formula & symmetry & method & result \\
\hline
V4SnO12 & C2 & hybrid DFT (HSE06) & calculated lowest direct bandgap 4.48 eV; theoretical density 3.37 g cm⁻³; decomposition energy ΔEd (compound minus competing phases) 40 meV per atom \\
Sn3Sr2O8 & C2/m & DFT (r2SCAN) & calculated lowest direct bandgap 3.44 eV \\